Calculated properties

ZrSiC2 (P3m1), (11-20) surface, 8.2 Å film by DFT-PBEsol (remark: doubtful: the cells may differ in a second way, such as a distortion that only some of them made, so their differences needn't come from the stated change) -> average nearest-neighbor distance 1.956 Å, film thickness measured between the outermost atomic centers 6.716 Å, shortest interatomic contact 1.768 Å
nickeline (NiAs) (P63/mmc, hexagonal), (10-10) slab, 6.2 Å thick by DFT-r2SCAN -> average nearest-neighbor distance 2.353 Å, film thickness measured between the outermost atomic centers 4.950 Å, shortest interatomic contact 2.333 Å
Li2AuAlAs2 (R3m, rhombohedral), (11-20) slab, 8.5 Å thick by DFT-PBEsol -> average nearest-neighbor distance 2.502 Å, film thickness measured between the outermost atomic centers 7.423 Å, shortest interatomic contact 2.415 Å
PtNiGeSi (P21/m, monoclinic), (010) slab, 3.6 Å thick by DFT-PBE -> average nearest-neighbor distance 2.296 Å, film thickness measured between the outermost atomic centers 3.199 Å, shortest interatomic contact 2.215 Å
ordered Mg0.5Zn0.5O (P3m1, trigonal), (11-20) slab, 8.2 Å thick by DFT-PBE -> average nearest-neighbor distance 1.944 Å, film thickness measured between the outermost atomic centers 6.646 Å, shortest interatomic contact 1.887 Å
ZrSnSe4 (C2/m), sheet, 2 layers by PBE+D3(BJ) -> average nearest-neighbor distance 2.696 Å, out-of-plane distance between the outermost atoms 9.345 Å, mean interlayer spacing ⟨d⟩ 6.129 Å
NbSnS4 (P2/m, monoclinic), freestanding sheet, 3-layer by PBE+D3(BJ) -> average nearest-neighbor distance 2.481 Å, out-of-plane distance between the outermost atoms 14.21 Å, mean interlayer spacing ⟨d⟩ 5.624 Å
B2 NiMn, (110) slab, 4.1 Å thick by DFT-PBEsol -> average nearest-neighbor distance 2.405 Å, film thickness measured between the outermost atomic centers 2.158 Å, shortest interatomic contact 2.405 Å
Nb, film, in (111) orientation,, thickness ≈ 8 Å, Ag substituted for the outermost Nb by DFT-PBEsol -> average nearest-neighbor distance 2.695 Å, out-of-plane distance between the outermost atoms 7.396 Å, distance from a substituted site to the nearest host atom in the film 2.725 Å
rock salt ScN (Fm-3m, cubic), (001) slab, 4.5 Å thick by DFT-PBE -> average nearest-neighbor distance 2.132 Å, film thickness measured between the outermost atomic centers 2.135 Å, shortest interatomic contact 2.132 Å
AlBN2, film, in (11-20) orientation,, around 7 Å thick, {110} surface in the parent cubic setting, substitutional As on the outermost Al sites by DFT-PBEsol -> average nearest-neighbor distance 1.612 Å, out-of-plane distance between the outermost atoms 6.337 Å, distance from a substituted site to the nearest host atom in the film 1.909 Å
zinc-blende ZnS (F-43m), (110) surface, 3.9 Å film by DFT-r2SCAN -> average nearest-neighbor distance 2.244 Å, film thickness measured between the outermost atomic centers 2.177 Å, shortest interatomic contact 2.244 Å
Ta2NbC3 (Immm, orthorhombic), (001) slab, 4.7 Å thick by DFT-PBEsol -> average nearest-neighbor distance 2.166 Å, film thickness measured between the outermost atomic centers 3.178 Å, shortest interatomic contact 2.105 Å
gamma′-Cu3Al, (001) slab, 9.1 Å thick by DFT-PBE -> average nearest-neighbor distance 2.553 Å, film thickness measured between the outermost atomic centers 7.354 Å, shortest interatomic contact 2.539 Å
ordered GaAs0.8Sb0.2 (Cm, monoclinic), (010) slab, 6.1 Å thick by DFT-PBEsol -> average nearest-neighbor distance 2.465 Å, film thickness measured between the outermost atomic centers 4.850 Å, shortest interatomic contact 2.425 Å
Nb2C (P-3m1, trigonal), (11-20) slab, 4.7 Å thick by DFT-PBE -> average nearest-neighbor distance 2.098 Å, film thickness measured between the outermost atomic centers 2.976 Å, shortest interatomic contact 2.066 Å